PET-OMAD-S (machine-learned potential) run on Na2RbBN2 [I4/mmm] finished: bulk modulus = 42 GPa
PBEsol run on AlNaGeO4 [I-4] finished: bulk modulus = 50 GPa
r2SCAN run on MoW3C4 [Cm] finished: bulk modulus = 194 GPa
PET-MAD-S 1.6+D3(BJ) (machine-learned potential) run on CaCs2H2F2 [I4/mmm] finished: bulk modulus = 25 GPa
PET-OMat-S (machine-learned potential) run on Be3Zn5S8 [P3m1] finished: bulk modulus = 75 GPa
PET-OMat-S (machine-learned potential) run on TiCa2GeO6 [Fm-3m] finished: bulk modulus = 176 GPa
r2SCAN run on HgZnAg8Ba2 [P-6m2] finished: bulk modulus = 61 GPa
PBEsol run on La4Pt4MgCd [C2/m] finished: bulk modulus = 92 GPa
N12 run on ZnRbAs [P4/nmm] finished: bulk modulus = 15 GPa
PBEsol run on SnZn2Se4 [P-42m] finished: bulk modulus = 42 GPa
PBEsol run on InKSi [P-6m2] finished: bulk modulus = 29 GPa
PBEsol run on BeZn2CdSe4 [P-42m] finished: bulk modulus = 64 GPa
AFQMC run on davemaoite (CaSiO3) [Pm-3m] finished: bulk modulus = 246 GPa; vs observed: bulk modulus = 246 GPa (perovskite, from high-pressure compression data, K0' = 4, not quenchable)
PBEsol run on CuPtMg4Ge2 [P-6m2] finished: bulk modulus = 78 GPa
LDA run on Al2MgSe4 [I-42m] finished: bulk modulus = 42 GPa
PET-MAD-S 1.6 (machine-learned potential) run on NbAu3Se4 [P-43m] finished: bulk modulus = 44 GPa